The (Mg_C + O_C) complex in diamond (carbon) (charge +2, spin 1, about C3v symmetry) was studied in PBEsol on HSE06 geometries (remark: such values missed their lab check; not corrected for spin contamination), where its spin-spin contribution to the zero-field splitting D equals 1791 MHz and its magnitude of the transverse zero-field splitting from dipolar spin-spin coupling alone equals 0.00 MHz.